{"formula": "monoclinic zirconium oxide", "sg": "P21/c", "case": "pair made of substitutional nitrogen on the oxygen site and substitutional germanium on the zirconium site, q = +1, 3-fold coordinated O site, host O–Zr bond lengths 2.05–2.16 Å", "xc": "DFT (r2SCAN)", "remark": "such values missed their lab check, which had only other elements", "initial-state Zr 3d core-level shift ΔE_B with respect to the perfect crystal for the atom at 2.7 Å from the defect centre [eV]": 0.17, "initial-state Zr 3d core-level shift ΔE_B with respect to the perfect crystal for the atom at 3.1 Å from the defect centre [eV]": -0.07, "initial-state Zr 3d core-level shift ΔE_B with respect to the perfect crystal for the atom at 3.3 Å from the defect centre [eV]": 0.41}